First-principles data

IrIn2 (space group Fm-3m) by DFT-PBEsol -> density of states within about 0.2 eV of the Fermi level 0.487 states/eV per atom, mean Fermi velocity 8.314 10⁵ m/s, shear modulus (Hill average) 35.03 GPa, Young's modulus (Hill average) 95.87 GPa, elastic constant C11 166.1 GPa, elastic constant C12 99.22 GPa
orthorhombic Ni₂Pt (space group Cmcm, #63) by HSE03 -> density of states within about 0.2 eV of the Fermi level 0.345 states/eV per atom, spin polarisation near the Fermi level -20.84 %, largest spin moment on one atom 1.179 μB
cubic Cu₄NiSn (space group F-43m, #216) by MS1 -> density of states within about 0.2 eV of the Fermi level 0.566 states/eV per atom
trigonal Au₂CaGa₂Sc (space group P-3m1, #164) by BEEF-vdW -> density of states within about 0.2 eV of the Fermi level 0.437 states/eV per atom
tetragonal HfInNY₂ (space group P4/mmm, #123) by DFT-PBEsol -> density of states within about 0.2 eV of the Fermi level 0.675 states/eV per atom, shear modulus (Hill average) 69.21 GPa, Young's modulus (Hill average) 171.3 GPa, elastic constant C11 199.1 GPa, elastic constant C12 30.54 GPa, elastic constant C13 71.09 GPa
FeNi4 (space group Immm), +3% biaxial strain in the (100) plane, other dimensions held by DFT-HSE06 -> density of states within about 0.2 eV of the Fermi level 0.401 states/eV per atom, spin polarisation near the Fermi level -37.12 %, largest spin moment on one atom 3.397 μB, energy relative to the unstrained cell 21.16 meV/atom, mean in-plane stress, positive in tension 8.980 GPa
hexagonal Cu₃Ir₂Pt (space group P-6m2, #187), +2.25% biaxial strain in the (0001) plane by DFT-PBEsol -> density of states within about 0.2 eV of the Fermi level 1.226 states/eV per atom, mean in-plane stress, positive in tension 9.893 GPa
BaLaO (space group P4/nmm) by AM05 -> density of states within about 0.2 eV of the Fermi level 1.472 states/eV per atom
tetragonal Cu₂FeNi (space group P4mm, #99) by DFT-PBEsol -> density of states within about 0.2 eV of the Fermi level 0.688 states/eV per atom, mean Fermi velocity 3.931 10⁵ m/s, spin polarisation near the Fermi level -40.49 %, largest spin moment on one atom 2.535 μB
RbMoSeO6 (space group P312), on the lattice of RbMoTeO6 by r2SCAN-L (remark: doubtful: a missing or small moment may come from starting with too little spin, or none) -> density of states within about 0.2 eV of the Fermi level 0.191 states/eV per atom
rock-salt CTa (space group Fm-3m, #225), +3% uniaxial strain along [110] by HSEsol -> density of states within about 0.2 eV of the Fermi level 0.253 states/eV per atom, mean Fermi velocity 11.70 10⁵ m/s, uniaxial stress, positive in tension 15.60 GPa
hexagonal AlCu₃ (space group P6₃/mmc, #194) by DFT (LDA) -> density of states within about 0.2 eV of the Fermi level 0.301 states/eV per atom
hexagonal C₈Cs (space group P6/mmm, #191) by N12-SX -> density of states within about 0.2 eV of the Fermi level 0.166 states/eV per atom
PtIn2 (space group Fm-3m), +1.5% shear strain between [110] and [001] by DFT-r2SCAN -> density of states within about 0.2 eV of the Fermi level 0.363 states/eV per atom, mean Fermi velocity 11.89 10⁵ m/s, energy relative to the unstrained cell 0.518 meV/atom, shear stress 0.475 GPa
NbCo2Zn (space group Fm-3m) by TM -> density of states within about 0.2 eV of the Fermi level 0.507 states/eV per atom, mean Fermi velocity 2.656 10⁵ m/s, spin polarisation near the Fermi level 87.58 %, largest spin moment on one atom 0.635 μB
Cr2Ni (space group Fmmm), on the lattice of Nb2Ni by r2SCAN+rVV10 -> density of states within about 0.2 eV of the Fermi level 1.415 states/eV per atom, mean Fermi velocity 2.095 10⁵ m/s
rhombohedral PdRh (space group R-3m, #166) by DFT-PBEsol -> density of states within about 0.2 eV of the Fermi level 1.719 states/eV per atom, mean Fermi velocity 3.770 10⁵ m/s, Drude plasma energy (mean over directions) 7.725 eV, Drude plasma energy (in the basal plane) 7.646 eV, Drude plasma energy (along c) 7.881 eV, resistivity times mean free path, ρλ (mean over directions) 3.983 10⁻¹⁶ Ω m²
stannite Cu2MnSnSe4 (space group I-42m), +1% biaxial strain in the (001) plane by N12 -> density of states within about 0.2 eV of the Fermi level 0.245 states/eV per atom, spin polarisation near the Fermi level 21.49 %, largest spin moment on one atom 3.900 μB, energy relative to the unstrained cell 0.786 meV/atom, mean in-plane stress, positive in tension 0.647 GPa
orthorhombic Al₃Nb₂Pt (space group Cmmm, #65), -1% biaxial strain in the (001) plane by DFT-HSE06 -> density of states within about 0.2 eV of the Fermi level 0.213 states/eV per atom, energy relative to the unstrained cell 2.983 meV/atom, mean in-plane stress, positive in tension -3.164 GPa
hcp Ir, +2.4% biaxial strain in the (11-20) plane by DFT (LDA) -> density of states within about 0.2 eV of the Fermi level 1.235 states/eV per atom, mean Fermi velocity 5.188 10⁵ m/s
orthorhombic Mn₃Ni₂ (space group Immm, #71) by DFT-HSE06 -> density of states within about 0.2 eV of the Fermi level 0.344 states/eV per atom, spin polarisation near the Fermi level -29.08 %, largest spin moment on one atom 4.265 μB
Ge3Te (space group P4/mmm) by MS0 (remark: doubtful) -> density of states within about 0.2 eV of the Fermi level 0.464 states/eV per atom, mean Fermi velocity 8.364 10⁵ m/s
BaLa2Ru (space group R3m) by vdW-DF-cx -> density of states within about 0.2 eV of the Fermi level 0.670 states/eV per atom
CaLa3 (space group P-6m2) by DFT-HSE06 -> density of states within about 0.2 eV of the Fermi level 1.461 states/eV per atom